Zn2GeSe4 [#121] was studied in r2SCAN+rVV10, where its calculated direct gap E_g^dir equals 1.99 eV.